Computed values

formula	symmetry	system	method	remark	result
4H-SiC	P6_3mc	complex of a substitutional vanadium impurity at the Si site and a vacancy on the Si sublattice, 4H polytype, charge -2, spin 1/2, on the hexagonal site of Si and the quasi-cubic site of Si, about C1 symmetry, nucleus: Si with 4 C at 1.83 to 1.91 Å, 1.83 Å from the atom with the most spin, the higher in isotropic coupling's size of 2 such	r2SCAN on HSE06 geometries	the ground state is unsure	atomic spin population (Voronoi partitioning) 0.006 electrons
hydroxylated monoclinic HfO2 (-111) with terminal and bridging OH densities of 2.3 and 2.3 nm⁻² respectively	-	reaction O-H* + Si2H6 → O-SiH3* + SiH4 (first ligand exchange), cell area 1.31 nm²	rev-vdW-DF2//r2SCAN+rVV10	not checked against measurements	initial-state adsorption energy ΔE_ads (negative if energetically favourable) -0.65 eV; overall reaction energy ΔE (isolated reactants → isolated products) -1.11 eV; final-state energy with the by-product desorbed, referenced to the isolated reactants (best site found) -1.06 eV; reaction energy ΔEr before product desorption, referenced to the separated reactants -1.48 eV; volatile by-product desorption energy 0.37 eV
BAs	F-43m	Fe_B substitutional defect at a 90° Shockley partial with B core, Burgers vector 1/6⟨112⟩, line along ⟨110⟩, glide plane (111), core structure: glide set, with the double-period reconstruction, one defect per 13.5 Å of line	r2SCAN	this method missed its lab check in Si	defect–dislocation binding energy for q = +1, positive for attraction 1.59 eV; defect–dislocation binding energy for q = 0, positive for attraction 1.59 eV
H-terminated Si0.5Ge0.5(100)-(2×1) with one H per dimer atom	-	etch step (*Ge)2(*SiH)Ge• + CH2F2(g) → (*Ge)2(*SiH)GeF + CH2F(g) (the dangling bond taking F from CH2F2), cell area 1.22 nm²	transition-state theory on HSE06-D3(BJ)//r2SCAN+rVV10	this method missed its lab check on barriers; one random arrangement of the alloy; semilocal DFT tends to lower or remove radicals' barriers	log10 of the reaction rate per free site in s⁻¹ from the gas phase at 1 Torr and 25 °C -18.2; log10 of the reaction rate per free site in s⁻¹ from the gas phase at 1 Torr and 250 °C -9.0; log10 of the reaction rate per free site in s⁻¹ from the gas phase at 1 Torr and 600 °C -3.8; log10 of the elementary-step rate constant in s⁻¹ from the adsorbed state at T = 25 °C -10.5; log10 of the elementary-step rate constant in s⁻¹ from the adsorbed state at T = 250 °C -0.5
AlN	-	substitutional Os impurity at the Al site (Os(Al)), charge -1, spin 1, about C3v symmetry, nucleus: Os with 4 N at 2.11 to 2.17 Å, part of the defect and with the most spin	PBEsol on HSE06 geometries	transition-metal guests' couplings missed their lab check; the orbital term is left out, and may be large; the isotropic part lacks core polarization	dipolar hyperfine coupling constant T of ¹⁸⁹Os (A∥ = A_iso + 2T) -76.0 MHz
oxygen vacancy near the GeO2/Ge(001) interface	-	2.1 Å into the amorphous GeO2 from interface 1, total charge 0, reaction: Ge-Ge + H2O → Ge-OH + H-Ge	HISS	one path at one site in one model; not checked against measurements	activation energy of the forward reaction 1.89 eV; energy of the transition state relative to the final state 1.03 eV; reaction energy ΔEr (EFS − EIS) 0.86 eV
the reaction Ir(EtCp)(chd)* + O* → Ir(chd)* + cyclo[C(CH2CH3)(O)CHCHCHCH]* on Ir(211) precovered with 7.7 O per nm²	-	1.82 nm² cell, chd: 1,3-cyclohexadiene	harmonic transition-state theory on optB88-vdW//rev-vdW-DF2	the same calculation in rev-vdW-DF2 missed its lab check on clean surfaces' barriers; an adsorbate's ring lies on the surface, and has nearly left its metal; the path may rise further; only an estimate, as no saddle converged; may be too fast, as any rise to the separated fragments isn't counted	log10 of the forward rate constant in s⁻¹ at 200 °C, per site at unit coverages -9.0; log10 of the forward rate constant in s⁻¹ at 300 °C, per site at unit coverages -4.7; log10 of the forward rate constant in s⁻¹ at 400 °C, per site at unit coverages -1.8
CoSi	P2_13	carbon atoms inserted at random interstitial positions, 3.1 for every 100 sites of the host lattice, starting from ferromagnetic order	PBEsol	the interstitials may not be on their most stable site	typical dNN(C–C) 2.75 Å; typical interatomic distance from carbon to the closest cobalt atom 1.87 Å; typical interatomic distance from carbon to the closest silicon atom 1.88 Å; typical dNN(Co–Co) 2.67 Å; typical interatomic distance from cobalt to the closest silicon atom 2.30 Å; typical dNN(Si–Si) 2.68 Å
HCl-mediated Sn–O bond scission in the SnO2 model cluster SnF3-OSn(OH)3 in water	-	with 3 extra waters treated explicitly, 1 mol L⁻¹ preassembled etchant, metal first coordinates the incoming group	ωB97M-V/SMD//B3LYP-D4	this method missed its lab check; the metal has fewer neighbors than in many solids, so may react far more easily than its film; the metal may hold too few waters; ωB97M-V's barriers on metals are below measured ones; forms with a further bridge, which can be much lower, were left out	ΔG‡ at 25 °C (maximum rise in G from the reactants or any prior minimum) 67.1 kJ mol⁻¹; log10(k_Eyring/s⁻¹) per bond at 25 °C with 1 mol/L pre-associated etchant 1.0
an O vacancy near the interface of orthorhombic HfO2(100) on amorphous Al2O3	-	0.1 Å into the orthorhombic HfO2 from interface 2, at a site bonded to 1 Al + 2 Hf	TASK	one site in one model; the same calculation in HSE06 missed its lab check	effective correlation energy U for defect charge q = +1 -0.94 eV; effective correlation energy U for defect charge q = 0 1.96 eV
amorphous Ga-Zn-O with Ga:Zn = 1:1	-	O atom (neighbours Ga at 1.86 Å (which has 4 O), Ga at 1.93 Å (4 O), Ga at 1.97 Å (4 O); 1.86 Å from the defect) at an O vacancy (charge +2; the missing O was bonded to 2 Ga and 1 Zn; nearest metals Ga at 2.0 Å, Ga at 2.4 Å, Zn at 2.7 Å, Ga at 3.5 Å and Ga at 3.7 Å)	HSE06 on r2SCAN geometries	such values missed their lab check; a learned potential made the glass	¹⁷O quadrupolar coupling constant C_Q 6.20 MHz; asymmetry parameter η of the electric field gradient tensor 0.09
bare Au(111) surface	-	ordered monolayer of the carboxylic acid C12H24O2 (R-COOH → RCOO* + ½ H2, R = undecyl), molecular coverage 4.58 nm⁻², 1 per periodic cell	rev-vdW-DF2	this kind of calculation missed its lab check; without the herringbone reconstruction	SAM thickness (uncoated surface's top atom to molecules' top atom, H atoms excluded) 14.4 Å
GaAs (110) surface, bare before adsorption, with 2.2 × 10¹⁴ O atoms/cm² adsorbed	-	1.35 nm² supercell	r2SCAN+rVV10	a rebuilt layer, which a real surface needn't reach; this method missed its lab check on level shifts	shift of the vacuum level from the unmodified surface, relative to the potential deep in the slab -0.14 eV
Sn–O bond-breaking step in the wet etching of SnO2 (modeled by the Sn(OH)3-OSn(OH)3 cluster) by aqueous HO2⁻ with retention of the etchant's O–O bond	-	explicit solvation by 3 further H2O, 1 mol dm⁻³ etchant, mechanism in which the metal first coordinates the new ligand	LC-ωPBE-D3(BJ)/SMD//B3LYP-D4	this method missed its lab check; no saddle was found, so a constrained structure stands in for it; includes the metal's uptake of water; the metal may hold too few waters; forms with a further bridge, which can be much lower, were left out	free energy of the third transition state (Sn-O bond breaking) with respect to the isolated reactants at 25 °C -96.0 kJ mol⁻¹
RuH2(PF3)4 adsorbed on Al/Ru-terminated RuAl(110)	-	-	rev-vdW-DF2	a pose with a barely broken bond is lower; some starts fell apart, so it may be short-lived	shortest bond between an Ru atom of the adsorbate and an Ru atom of the surface 3.06 Å; shortest H-Ru distance (adsorbate H, surface Ru) 1.79 Å; longest Ru-P bond length in the adsorbate 2.26 Å; longest F-P bond length in the adsorbate 1.58 Å; longest Ru-H bond length in the adsorbate 1.89 Å
gaseous SnOF2	-	name: difluorooxotin	G0W0@ωB97X-D3(BJ)//ωB97X-D3(BJ)	-	vertical ionization energy from occupied level 1 (counted from the HOMO, degenerate levels as one) 11.5 eV
the reaction SiCl4* → SiCl3* + Cl* on Si-terminated NbSi2(10-12) precovered with 3.3 N(CH3)2 per nm²	-	1.53 nm² cell	rev-vdW-DF2	the search may have missed a lower arrangement of the layer	Si-Cl separation at the saddle point for the dissociating bond 2.14 Å; rigid-slab imaginary frequency at the first-order saddle point, given as a positive number 92 cm^-1; net adsorbate charge at the transition state from Bader analysis -0.43 e; ZPE(TS) − ZPE(reactant state) -0.02 eV
intermediate species in the vapor-phase ligand exchange of Rh(CH2CHCH2)(CO)2 with SiCl(CH3)3 producing RhCl(CO)2 and Si(CH2CHCH2)(CH3)3	-	singlet, containing the reactant's Rh–C bond and the product's Rh–Cl bond but no other reacting bond	ωB97M-V//ωB97X-D3(BJ)	not checked against measurements	ΔH(298 K) relative to separated reactants 50.2 kJ mol⁻¹
amorphous In-Zn oxide (In:Zn = 1:5)	-	Zn atom (with a share of the trapped electrons; neighbours O at 1.95 and 2.00 Å; nearest metal Zn at 2.37 Å; 4.43 Å from the defect) at interstitial H (charge -1; as a hydroxyl; nearest metals Zn at 2.4 Å, Zn at 2.5 Å, Zn at 2.7 Å, Zn at 2.8 Å and Zn at 2.8 Å)	r2SCAN ΔSCF	not checked against measurements; a learned potential made the glass; it may ionize in a larger cell; metals trap two of the electrons, and in HSE06 such forms are almost never as stable as charge +1; without the cell's charged background, about 0.2 eV higher per unit of positive charge	ΔBE(Zn 2p) relative to the Zn mean in the defect-free film 0.23 eV
bare β-Si3N4(10-10)	-	etch step HF(g) → F (on 1 Si) + H (on 1 N), with the surface's N-Si parted (HF splitting its H-F bond, starting over Si and N), 1.32 nm² cell	HSE06-D3(BJ)//r2SCAN+rVV10	not checked against measurements	barrier height ΔE‡ above the adsorbed pre-reaction complex 0.09 eV; transition-state energy relative to the separated reactants -0.54 eV; backward activation energy Ea,b 2.08 eV
interstitial diffusion of F along the (113) twin boundary of the C54 phase of TiSi2	-	a, b, c in order of increasing length	RPBE	not checked against measurements; some host atoms leave their sites in the lowest form	migration energy along [1-10] 1.39 eV; in-plane migration barrier perpendicular to [1-10] 1.52 eV; lowest-direction migration energy relative to bulk 1.12 eV; migration barrier in the easiest direction minus the bulk's, plus the segregation energy -1.25 eV
otherwise H-covered InN(000-1)	-	reaction CH3* + H* → CH4(g) (recombinative desorption) at two neighbouring top atoms (N-CH3 and N-H), H on three top atoms in four, 1.30 nm² cell	rev-vdW-DF2//r2SCAN+rVV10	not checked against measurements	reaction energy ΔEr to the isolated products 3.65 eV
silicon-rich hydrogenated amorphous silicon nitride (SiN:H) with 13% H (modelled as Si52N56H16)	-	reaction Si-H + HCl → Si-Cl + H2 of one molecule with one Si-H bond, mean over 3 typical bonds	r2SCAN on r2SCAN+rVV10 geometries	the same calculation in r2SCAN+rVV10 missed its lab check on reaction energies; the glass is a bond-switching model; many such bonds gave no path	reaction energy E_rxn (w.r.t. the isolated molecule and bare glass, by-product outgassed, negative if downhill) -0.27 eV
SiO2/Si(001)	-	O atom (bonded to 2 Si at 1.62 Å with an angle of 131°; 3.7 Å from the defect's centre; 2.9 Å into the amorphous SiO2 from the interface) at a Si dangling bond (backed by three Si, a model of the Pb1 centre) with added F (charge 0; at the interface) in a stack	PBEsol ΔSCF on HSE06 geometries	atoms' shifts narrowly missed their lab check; one small model of the interface	O 1s CLS vs. mean BE inside defect-free a-SiO2 -0.28 eV; O 1s binding energy shift due to initial-state effects, relative to the line averaged over the interior of the amorphous SiO2 before the defect is introduced -0.11 eV; total minus initial-state O 1s BE shift, both measured from the mean line inside the amorphous SiO2 with the defect absent -0.17 eV
amorphous InGaZnO_x (In/Ga/Zn molar ratio 2/2/1)	-	O atom (of a hydroxyl; neighbours In at 2.09 Å (which has 5 O), In at 2.28 Å (6 O); H at 0.977 Å; 0.98 Å from the defect) at interstitial H (charge +1; as a hydroxyl; nearest metals In at 2.4 Å, In at 2.6 Å, Ga at 2.7 Å, In at 3.1 Å and In at 3.3 Å)	r2SCAN with a full core hole	such values missed their lab check; a learned potential made the glass; includes a lasting rearrangement of the glass	O K-edge XAS onset shift vs. the same atom in the defect-free structure 1.47 eV; O K-edge XAS centroid shift vs. the same atom in the defect-free structure 1.05 eV
Ni2Al3	P-3m1	I in an interstitial position (I(i)), alternative low-energy site, I kicks out a host Al atom and occupies its site, coordinated by 5 Ni and 6 Al, 0.28 Å from the nearest ideal Al position, with host Al displaced off-lattice	r2SCAN	-	lowest of the three local vibrational mode energies of I (host atoms fixed) 11 meV; I LVM energy (middle of 3 modes, fixed host) 18 meV; highest vibrational mode energy ħω of I (host atoms fixed) 22 meV
surface-fluorinated α-Al2O3(0001), 10.2 F nm⁻²	-	ligand transfer F* + Si(CH3)3(NMe2) → NMe2* + SiF(CH3)3, which hands NMe2 to a top Al atom (originally bonded to 2 O and 2 F), 1.37 nm² supercell	RPBE//r2SCAN+rVV10	not checked against measurements; the starting site has a lower form	initial-state adsorption energy E_ads (negative values indicate binding) 0.20 eV; overall reaction energy, separated reactants to separated products -0.13 eV; ΔE from separated reactants to adsorbed products, prior to desorption 1.16 eV; ΔE_des of the gaseous product -1.29 eV
Ta2N	P-31m	substitutional Ir impurity at the Ta site (Ir(Ta)), chemical potentials bounded by the elemental phases or spontaneous vacancy formation, competing compounds not considered	RPBE on r2SCAN geometries	not checked against measurements	heat of solution of bulk iridium at the Ta-rich limit 2.46 eV; heat of solution of bulk iridium at the N-rich limit 1.28 eV
monoclinic Ga2O3	-	complex of a substitutional Ca impurity at the Ga site and H in an interstitial position (Ca(Ga)–H(i)), charge 0, on the Ga site with 6 O at 1.94 to 2.07 Å, atom: O with 1 H at 1.01 Å, 2 Ga at 1.90 to 2.07 Å and 1 Ca at 2.32 Å, 1.0 Å from the defect	PBEsol ΔSCF on r2SCAN geometries	such values missed their lab check	O 1s core-level shift relative to the same site in the perfect crystal 1.48 eV; O 1s core-level binding energy shift relative to the average over O sites in the perfect crystal 1.26 eV
clean Cu2O(111)	-	ordered monolayer of the carboxylic acid C7HF5O2 (R-COOH → RCOO* + H*, R = pentafluorophenyl, H* on a surface anion)	r2SCAN+rVV10 on rev-vdW-DF2 geometries	not checked against measurements; a non-stoichiometric surface may be more stable; a small difference, which magnifies errors; at one density or more, includes a rearrangement of the surface; at one density or more, protons moved, so the layer isn't quite the equation's product	energy change per molecule added on taking the packing density from 2.15 to 3.23 per nm² (negative if energy is released) -2.4 eV
pristine InP(110) surface	-	etch step *PH2 + *PH → *P + PH3(g) (PH3 forming from PH2 and a neighbouring PH; once the site has reacted with 3 HF), 1.47 nm² supercell	rev-vdW-DF2//r2SCAN+rVV10	not checked against measurements; a higher saddle may lie on the way; the initial surface may have a lower form; the reference surface relaxed to a lower form; the saddle covers only a later part of the step; the saddle covers only part of the step	reverse barrier from the adsorbed products 0.35 eV
ZnTe	-	substitutional Nb impurity at the Zn site (Nb(Zn)), μi = μi(pure element) for every species	r2SCAN+rVV10 with HSE06 band edges	not checked against measurements	defect formation energy at mid-gap 2.20 eV; preferred defect charge q with the electron chemical potential at mid-gap 1 e